DFT results

crystal  symmetry  system  functional  remark  result
CsCl-type CaHg  Pm-3m  -  RPBE  doubtful  DOS within ~0.2 eV of EF 0.679 states/eV per atom; avg. Fermi velocity vF 6.941 10⁵ m/s
GeSc2Se2Te2  I-4m2  +1.5% [100] uniaxial strain  GGA-PBE  -  atomic volume 27.0 A^3/atom
TiHf2GeO8  P2  +0.75% [001] uniaxial strain  PET-MAD-S 1.6 (machine-learned potential)  -  energy relative to the unstrained structure 0.191 meV per atom; stress along the uniaxial loading direction (positive for tension) 0.654 GPa
Ta3Nb3In2  Pmm2  -  MACE-MPA-0 (machine-learned potential)  -  Hill shear modulus 48.17 GPa; E_VRH 126.8 GPa
potassium tetrafluorogallate  I-4m2  -  DFT-LDA  doubtful  minimum optical phonon frequency ω_min at the Γ point (imaginary modes negative) 38.15 cm^-1
MoNb  Cmmm  +3% biaxial (100) strain at constant perpendicular cell length  PET-OMat-S (machine-learned potential)  without LO-TO splitting  highest optical phonon frequency at Γ 193 cm^-1
lanthanum pyrosilicate  P2_1/m  +0.5% isotropic strain within the (001) plane  r²SCAN  -  hole conductivity effective mass (directional harmonic mean) 1.914 m_e
Ni3Co3FeMn  P4mm  -  MEAM (force field)  -  atomic volume 11.2 A^3/atom
ZrTiSiGe  Pmm2  -  LAK  doubtful: it includes the strain energy of another functional's geometry  ΔEf -0.40 eV atom⁻¹
ordered Si0.5Ge0.5  Cm  -  rVV10  -  hole conductivity effective mass (directional harmonic mean) 0.140 m_e
TiSeTe  -  freestanding sheet, constrained to the MoSeTe lattice  HSE  doubtful: this k-mesh is coarse for a metal  work function φ 4.80 eV
SnPbSr2O6  P4/mmm  -  GGA-PBEsol  doubtful  DOS within ~0.2 eV of EF 0.021 states/eV per atom
Al2Ni5Pt  R-3m  constrained to the PtCu5Al2 lattice  GGA-PBE  -  mean nearest-neighbor separation 2.494 Å; average distance from the Ni site to its first coordination shell 2.638 Å
Hg3AsSe4I  -  sheet, +0.5% biaxial strain in its plane  GGA-PBEsol  doubtful  electron affinity 3.91 eV
In2ScYN4  Pmm2  -0.8% [100] uniaxial strain  mBJ  doubtful  hole conductivity effective mass (directional harmonic mean) 0.694 m_e
Cs2SnSe3  C2/m  -  GGA-PBEsol  -  ΔEf -0.92 eV atom⁻¹
Ga3AlB2N6  Amm2  -  rev-vdW-DF2  -  atomic volume 12.6 A^3/atom
Na6CSe  P-6m2  -  MACE-MPA-0 (machine-learned potential)  -  atomic volume 23.3 A^3/atom
Sr6Li2SbAsO12  R-3  -  r²SCAN  -  atomic volume 13.6 A^3/atom
Pb2Mo  P6_422  -  MACE-MPA-0 (machine-learned potential)  -  atomic volume 22.6 A^3/atom
Ni4PdCo5  P3m1  -2.25% isotropic strain within the (0001) plane  GGA-PBEsol  -  DOS within ~0.2 eV of EF 1.009 states/eV per atom; spin polarization near the Fermi level -67.98 %; maximum spin magnetic moment on a single atom 1.712 μB; half-trace of the in-plane stress tensor (compression negative) -11.55 GPa
K4SnS4  P-43m  -  DFT-LDA  -  calculated band gap 1.73 eV
Al4Ga3P4As3  R3m  -  MACE-MPA-0 (machine-learned potential)  -  elastic stiffness c44 35.60 GPa; ν_VRH 0.294; Vickers hardness HV from an empirical formula 6.117 GPa; longitudinal wave velocity of the polycrystalline aggregate 6.204 km/s; polycrystalline transverse sound velocity 3.350 km/s; elastic Debye temperature θD 398.0 K
V2CO  R-3m  +1% isotropic strain within the (0001) plane  GGA-PBE  doubtful: it includes the strain energy of another functional's geometry  energy relative to the unstrained structure -2.728 meV per atom